Calculated properties

Crystal, Space group, Method, net magnetization [Bohr magnetons per atom]
double perovskite Cs2BiInBr6, Fm-3m, vdW-DF-cx, 0.0
zabuyelite (lithium carbonate), C2/c, PBE, 0.0